{"formula": "Sb3 Te1", "sg": "Pmm2, orthorhombic", "xc": "r2SCAN+rVV10", "occupation n_5p per Te atom": 4.1, "mean energy of the filled tellurium 5p states measured from the Fermi level [eV]": -3.65}
{"formula": "Y2Cu3Ga", "sg": "Fmmm", "xc": "r2SCAN", "occupation n_4p per Ga atom": 2.8, "mean energy of the filled gallium 4p states measured from the Fermi level [eV]": -2.14}
{"formula": "TiNiPdPt", "sg": "I-4m2", "xc": "r2SCAN", "occupation n_5d per Pt atom": 9.0, "mean energy of the filled platinum 5d states measured from the Fermi level [eV]": -3.78}
{"formula": "cesium lead titanium oxide (Cs2Pb2Ti2O7)", "sg": "P-3m1, trigonal", "xc": "r2SCAN", "occupation n_5p per Cs atom": 5.9, "occupied Cs 5p band center relative to the valence band maximum [eV]": -6.38, "occupation n_6s per Pb atom": 1.7, "occupied Pb 6s band center relative to the valence band maximum [eV]": -5.26, "occupation n_6p per Pb atom": 1.1, "occupied Pb 6p band center relative to the valence band maximum [eV]": -1.98}
{"formula": "VWPt4 intermetallic", "sg": "P4/mmm, tetragonal", "xc": "r2SCAN", "occupation n_3d per V atom": 3.8, "mean energy of the filled vanadium 3d states measured from the Fermi level [eV]": -1.95, "occupation n_5d per W atom": 4.9, "mean energy of the filled tungsten 5d states measured from the Fermi level [eV]": -3.53, "occupation n_5d per Pt atom": 8.9, "mean energy of the filled platinum 5d states measured from the Fermi level [eV]": -3.92}
{"formula": "Y3Pt4Sn4", "sg": "Immm", "xc": "r2SCAN", "occupation n_5p per Sn atom": 2.9, "mean energy of the filled tin 5p states measured from the Fermi level [eV]": -3.41}
{"formula": "Ag1 O8 Ru1 S2", "sg": "C2/m, monoclinic", "xc": "r2SCAN", "occupation n_4d per Ag atom": 9.9, "occupied Ag 4d band center relative to the valence band maximum [eV]": -1.70, "occupation n_4d per Ru atom": 6.3, "occupied Ru 4d band center relative to the valence band maximum [eV]": -2.29, "occupation n_3p per S atom": 1.2, "occupied S 3p band center relative to the valence band maximum [eV]": -8.26}
{"formula": "silver manganese indium sulfide (AgMnIn4S8)", "sg": "R3m, rhombohedral", "xc": "r2SCAN", "occupation n_4d per Ag atom": 9.7, "mean energy of the filled silver 4d states measured from the Fermi level [eV]": -3.53, "occupation n_3d per Mn atom": 5.2, "mean energy of the filled manganese 3d states measured from the Fermi level [eV]": -3.47, "occupation n_5s per In atom": 0.9, "mean energy of the filled indium 5s states measured from the Fermi level [eV]": -6.81}
{"formula": "ZrCuIn intermetallic", "sg": "F-43m, cubic", "xc": "r2SCAN", "occupation n_5p per In atom": 2.6, "mean energy of the filled indium 5p states measured from the Fermi level [eV]": -2.02}
{"formula": "C14H8N2O8", "sg": "Aea2, orthorhombic", "xc": "r2SCAN+rVV10", "occupation n_2p per N atom": 3.6, "occupied N 2p band center relative to the valence band maximum [eV]": -3.15}
{"formula": "silver copper iridium fluoride (AgCuIrF6)", "sg": "P4_2nm, tetragonal", "xc": "r2SCAN", "occupation n_2p per F atom": 5.6, "mean energy of the filled fluorine 2p states measured from the Fermi level [eV]": -5.53}
{"formula": "Br1 Cu1 H6 N2", "sg": "C2/c, monoclinic", "xc": "r2SCAN+rVV10", "occupation n_4p per Br atom": 5.7, "occupied Br 4p band center relative to the valence band maximum [eV]": -2.69}
{"formula": "CaLaNi2Al4 intermetallic", "sg": "Amm2, orthorhombic", "xc": "r2SCAN", "occupation n_5d per La atom": 2.3, "mean energy of the filled lanthanum 5d states measured from the Fermi level [eV]": -2.06, "occupation n_4f per La atom": 0.2, "mean energy of the filled lanthanum 4f states measured from the Fermi level [eV]": -1.53, "occupation n_3d per Ni atom": 8.9, "mean energy of the filled nickel 3d states measured from the Fermi level [eV]": -2.08}
{"formula": "Mg8Ir2In intermetallic", "sg": "Cm, monoclinic", "xc": "r2SCAN", "occupation n_5d per Ir atom": 8.8, "mean energy of the filled iridium 5d states measured from the Fermi level [eV]": -2.07, "occupation n_5s per In atom": 1.7, "mean energy of the filled indium 5s states measured from the Fermi level [eV]": -5.88, "occupation n_5p per In atom": 3.8, "mean energy of the filled indium 5p states measured from the Fermi level [eV]": -2.50}
{"formula": "Al4 C3 O1 Ti8", "sg": "P-3m1, trigonal", "xc": "r2SCAN", "occupation n_3d per Ti atom": 2.8, "mean energy of the filled titanium 3d states measured from the Fermi level [eV]": -2.14, "occupation n_3p per Al atom": 2.4, "mean energy of the filled aluminum 3p states measured from the Fermi level [eV]": -2.69, "occupation n_2p per C atom": 3.3, "mean energy of the filled carbon 2p states measured from the Fermi level [eV]": -3.42}
{"formula": "TaAu8 intermetallic", "sg": "I4/mmm, tetragonal", "xc": "r2SCAN", "occupation n_5d per Ta atom": 4.0, "mean energy of the filled tantalum 5d states measured from the Fermi level [eV]": -2.75, "occupation n_5d per Au atom": 9.7, "mean energy of the filled gold 5d states measured from the Fermi level [eV]": -4.53}
{"formula": "LaZrIn6", "sg": "P4/mmm", "xc": "r2SCAN", "occupation n_5s per In atom": 1.1, "mean energy of the filled indium 5s states measured from the Fermi level [eV]": -5.52, "occupation n_5p per In atom": 1.9, "mean energy of the filled indium 5p states measured from the Fermi level [eV]": -3.19}
{"formula": "CaCrAs2O7", "sg": "P21/c", "xc": "r2SCAN+U", "occupation n_2p per O atom": 4.9, "occupied O 2p band center relative to the valence band maximum [eV]": -4.87}
{"formula": "C4H12Cl2CuN20", "sg": "P4nc, tetragonal", "xc": "r2SCAN+rVV10", "occupation n_1s per H atom": 0.4, "occupied H 1s band center relative to the valence band maximum [eV]": -8.49, "occupation n_3p per Cl atom": 5.7, "occupied Cl 3p band center relative to the valence band maximum [eV]": -2.03}
{"formula": "Na2CoV2O4F6·2H2O", "sg": "P21/c", "xc": "r2SCAN+U", "occupation n_1s per H atom": 0.3, "occupied H 1s band center relative to the valence band maximum [eV]": -7.66, "occupation n_2p per F atom": 5.6, "occupied F 2p band center relative to the valence band maximum [eV]": -3.96}
{"formula": "cesium thallium silver bromide (CsTlAgBr3)", "sg": "P2_1/m, monoclinic", "xc": "r2SCAN+rVV10", "occupation n_5p per Cs atom": 6.0, "occupied Cs 5p band center relative to the valence band maximum [eV]": -7.12, "occupation n_6s per Tl atom": 2.0, "occupied Tl 6s band center relative to the valence band maximum [eV]": -3.36, "occupation n_6p per Tl atom": 0.8, "occupation n_4d per Ag atom": 9.9}
{"formula": "Pd4As", "sg": "P-421c", "xc": "r2SCAN", "occupation n_4d per Pd atom": 9.3, "mean energy of the filled palladium 4d states measured from the Fermi level [eV]": -2.62, "occupation n_4s per As atom": 1.6, "mean energy of the filled arsenic 4s states measured from the Fermi level [eV]": -12.21, "occupation n_4p per As atom": 3.3, "mean energy of the filled arsenic 4p states measured from the Fermi level [eV]": -5.00}
{"formula": "YZrGa intermetallic", "sg": "I4/mmm, tetragonal", "xc": "r2SCAN", "occupation n_4p per Ga atom": 2.6, "mean energy of the filled gallium 4p states measured from the Fermi level [eV]": -1.64}
{"formula": "Cu6AgGa6 intermetallic", "sg": "Immm, orthorhombic", "xc": "r2SCAN", "occupation n_3d per Cu atom": 9.7, "mean energy of the filled copper 3d states measured from the Fermi level [eV]": -3.85, "occupation n_4d per Ag atom": 9.8, "mean energy of the filled silver 4d states measured from the Fermi level [eV]": -5.22, "occupation n_4s per Ga atom": 1.3, "mean energy of the filled gallium 4s states measured from the Fermi level [eV]": -6.61}
{"formula": "barium strontium fluoride (BaSrF2)", "sg": "R-3m, rhombohedral", "xc": "r2SCAN", "occupation n_5p per Ba atom": 6.0, "mean energy of the filled barium 5p states measured from the Fermi level [eV]": -14.74, "occupation n_2p per F atom": 5.7, "mean energy of the filled fluorine 2p states measured from the Fermi level [eV]": -7.20}
{"formula": "BaZn2Ti2O7", "sg": "Imm2", "xc": "r2SCAN", "occupation n_5p per Ba atom": 5.9, "occupied Ba 5p band center relative to the valence band maximum [eV]": -10.81, "occupation n_3d per Zn atom": 9.9, "occupied Zn 3d band center relative to the valence band maximum [eV]": -4.75, "occupation n_3d per Ti atom": 2.0, "occupied Ti 3d band center relative to the valence band maximum [eV]": -3.35}
{"formula": "C16H18N4O2", "sg": "P-1, triclinic", "xc": "r2SCAN+rVV10", "occupation n_2p per C atom": 2.8, "occupied C 2p band center relative to the valence band maximum [eV]": -4.69, "occupation n_1s per H atom": 0.7, "occupied H 1s band center relative to the valence band maximum [eV]": -5.33, "occupation n_2p per O atom": 4.7, "occupied O 2p band center relative to the valence band maximum [eV]": -2.39}
{"formula": "potassium cadmium plutonium telluride (KCdPuTe3)", "sg": "Cmcm, orthorhombic", "xc": "r2SCAN+rVV10", "occupation n_3p per K atom": 6.0, "occupied K 3p band center relative to the valence band maximum [eV]": -14.42, "occupation n_4d per Cd atom": 10, "occupied Cd 4d band center relative to the valence band maximum [eV]": -8.98, "occupation n_6d per Pu atom": 2.2, "occupation n_5f per Pu atom": 5.4}
{"formula": "C3 Si3 Ta2 V4", "sg": "C2/c, monoclinic", "xc": "r2SCAN", "occupation n_5d per Ta atom": 4.0, "mean energy of the filled tantalum 5d states measured from the Fermi level [eV]": -3.89, "occupation n_3d per V atom": 4.0, "mean energy of the filled vanadium 3d states measured from the Fermi level [eV]": -2.91, "occupation n_3p per Si atom": 2.8, "mean energy of the filled silicon 3p states measured from the Fermi level [eV]": -4.26}
{"formula": "SrYAu2Ga2 intermetallic", "sg": "P-3m1, trigonal", "xc": "r2SCAN", "occupation n_4p per Ga atom": 2.7, "mean energy of the filled gallium 4p states measured from the Fermi level [eV]": -2.20}
{"formula": "As2 Ba2 Cd1 F2 Zn1", "sg": "P-4m2, tetragonal", "xc": "r2SCAN", "occupation n_5p per Ba atom": 6.0, "occupied Ba 5p band center relative to the valence band maximum [eV]": -13.15, "occupation n_4d per Cd atom": 10, "occupied Cd 4d band center relative to the valence band maximum [eV]": -8.78, "occupation n_3d per Zn atom": 10, "occupied Zn 3d band center relative to the valence band maximum [eV]": -7.13}
{"formula": "niobium manganese phosphide (NbMnP)", "sg": "Pnma, orthorhombic", "xc": "r2SCAN", "occupation n_4d per Nb atom": 4.5, "mean energy of the filled niobium 4d states measured from the Fermi level [eV]": -3.20, "occupation n_3d per Mn atom": 5.8, "mean energy of the filled manganese 3d states measured from the Fermi level [eV]": -2.51, "occupation n_3p per P atom": 3.7, "mean energy of the filled phosphorus 3p states measured from the Fermi level [eV]": -5.45}